Crystal  Case  Method  Remark  Segregation energy from the same defect in bulk RuAl (negative if bound) [eV]
diffusion of the Ru self-interstitial along the Σ9 (221)[1-10] symmetric tilt grain boundary in CsCl-type RuAl  -  r2SCAN meta-GGA  not checked against measurements  -4.04
diffusion of the Ru vacancy along the coincidence interface of RuAl(110) with Ta-terminated WC-type TaN(0001)  matched at 6:10 surface cells, rotated by 24.7°, TaN strained by 1.6% and -0.5%  RPBE  the same calculation in r2SCAN missed its lab check; an idealized interface  -0.23
diffusion of the Ru vacancy along the coincidence interface of RuAl(110) with Si-terminated 3C-SiC(111)  near-coincidence 13:20 cell, rotated through 16.1°, SiC layer under 0.8% and -1.3% in-plane strain  RPBE  the same calculation in r2SCAN missed its lab check; an idealized interface  -0.88